Crystal	Space group	Functional	Calculated minimum vertical gap between the valence and conduction bands [eV]	Calculated band gap with SOC [eV]
Co<sub>2</sub>H<sub>9</sub>Rb<sub>3</sub>	P6<sub>3</sub>/mmc, hexagonal	HSE06 hybrid DFT	3.96	3.94